Simulation summary

CuPt-ordered Ga2PAs (R3m), at a pressure of 2 GPa; PBEsol+SOC; hole effective mass mh* harmonically averaged over directions 0.148 mₑ
Lu2Cu2SrPbS6 (Amm2), +1.5% uniaxial strain along [100]; PBEsol; hole effective mass mh* harmonically averaged over directions 1.193 mₑ; E(ε) − E(0) 1.488 meV atom⁻¹; longitudinal stress in uniaxial tension (+) or compression (−) 1.550 GPa
BaAgN (C2/c); r2SCAN; hole effective mass mh* harmonically averaged over directions 0.895 mₑ
MgCd2ZnSe4 (P-42m); PBEsol; hole effective mass mh* harmonically averaged over directions 0.249 mₑ; GH 17.63 GPa; modulus of elasticity (Hill average) 47.69 GPa; C11 68.85 GPa; C12 46.89 GPa
anticotunnite Li2O, at a pressure of 8 GPa; PBEsol; hole effective mass mh* harmonically averaged over directions 1.476 mₑ
Zr3TiO8 (P-43m), biaxially strained by -2.4% in the (001) plane; r2SCAN (remark: doubtful: two programs disagree under PBEsol); hole effective mass mh* harmonically averaged over directions 2.705 mₑ
KCN (R3m), at a pressure of 5 GPa; r2SCAN (remark: doubtful); hole effective mass mh* harmonically averaged over directions 3.223 mₑ
Sr2TeSe2 (I4/mmm), at a pressure of 3 GPa; PBEsol; hole effective mass mh* harmonically averaged over directions 0.453 mₑ
Sr2ScIn3O8 (R-3m); r²SCAN+rVV10 (remark: doubtful); hole effective mass mh* harmonically averaged over directions 2.152 mₑ
N2O (Pnma), at a pressure of 8 GPa; rev-vdW-DF2 (remark: doubtful); hole effective mass mh* harmonically averaged over directions 2.595 mₑ
Cd2Be4Se3Te3 (P3m1); SG4; hole effective mass mh* harmonically averaged over directions 0.334 mₑ
C3H5N9 (P-1); r²SCAN+D3(BJ) (remark: doubtful); hole effective mass mh* harmonically averaged over directions 5.383 mₑ
BaPbZr2O6 (Amm2); r2SCAN; hole effective mass mh* harmonically averaged over directions 0.853 mₑ
ZrTiGe2O8 (I-4), biaxially strained by +1.2% in the (001) plane; optB86b-vdW; hole effective mass mh* harmonically averaged over directions 1.016 mₑ
CH8N4O4Te (P-1), biaxially strained by +2% in the (100) plane; r²SCAN+D3(BJ); hole effective mass mh* harmonically averaged over directions 2.756 mₑ; E(ε) − E(0) 0.226 meV atom⁻¹; average in-plane stress (tensile positive) 0.181 GPa
LaAgTiO4 (P4/nmm), at 6 GPa; r2SCAN; hole effective mass mh* harmonically averaged over directions 1.226 mₑ
Hf3Si2O10 (R-3m); PBEsol; hole effective mass mh* harmonically averaged over directions 1.207 mₑ
C6Br6 (P21/c), in the unit cell of C6I6; HSE06+D3 (remark: doubtful); hole effective mass mh* harmonically averaged over directions 3.476 mₑ
HfWO5 (C2/m); r2SCAN; hole effective mass mh* harmonically averaged over directions 2.185 mₑ
Sr2CaCl6 (C2/m); PBEsol; hole effective mass mh* harmonically averaged over directions 2.324 mₑ; GH 8.28 GPa; modulus of elasticity (Hill average) 21.25 GPa; 50th-percentile optical transition energy 8.910 eV; polycrystalline Poisson's ratio ν (Hill average) 0.283
Al2SiO5 (Pnnm), applied [100]–[001] shear of +1.8%; optPBE-vdW; hole effective mass mh* harmonically averaged over directions 3.255 mₑ
KLaHf2O6 (P4/mmm); LDA (remark: doubtful); hole effective mass mh* harmonically averaged over directions 1.558 mₑ
ZnSc2SnN4 (Pm), in the unit cell of ZnGa2SnN4; PBEsol; hole effective mass mh* harmonically averaged over directions 1.093 mₑ
LiIn3P2Te2 (P-4m2); LDA; hole effective mass mh* harmonically averaged over directions 0.222 mₑ; GH 16.40 GPa; modulus of elasticity (Hill average) 43.85 GPa; C11 86.45 GPa; C12 21.22 GPa